β-tetraphosphorus pentasulfide, +5.4% shear deformation between [100] and [010]
functional: rev-vdW-DF2
mean electron effective mass: 0.81 electron masses

ZnCdMgO3 (Cm, No. 8), at p = 12 GPa
functional: PBEsol
mean electron effective mass: 0.19 electron masses

hafnium germanate (P-4m2, No. 115)
functional: PBEsol
mean electron effective mass: 0.25 electron masses

ordered Ge0.5Si0.5O2 (Cmmm, No. 65), [100] axis strained uniaxially by -0.8%
functional: GLLB-SC
mean electron effective mass: 0.39 electron masses

PbCu2O2 (C2/c, No. 15), (001) in-plane biaxial strain of -1.5%
functional: revPBE+D3(BJ)
mean electron effective mass: 0.42 electron masses

AlGa3In2P6 (Cm, No. 8)
functional: SCAN
mean electron effective mass: 0.18 electron masses

germanium dioxide (Pccn, No. 56), (001) in-plane biaxial strain of +4.5%
functional: PBE
mean electron effective mass: 0.36 electron masses

Al2InP3 (P3m1, No. 156)
functional: WC
mean electron effective mass: 0.34 electron masses